First-principles data

Cleavage fracture on a (111) plane decorated with La_Rh substitutional defects in Rh [Fm-3m, No. 225] (4.0 La atoms/nm² (1 per 4 primitive surface cells), charge-neutral supercell, cleaved between atomic layers 2.19 Å apart) was studied in PBEsol on rescaled r²SCAN geometries (remark: not checked against measurements; may be of another magnetic state), where its change in unrelaxed cleavage energy per La atom with respect to the pristine crystal equals -1.66 eV, its peak cohesive stress in unrelaxed cleavage, approximated by the stress at r2SCAN's peak-stress opening equals 27.0 GPa and its relative change in peak traction compared with the pure crystal, estimated at the r2SCAN peak opening equals -28.7 %.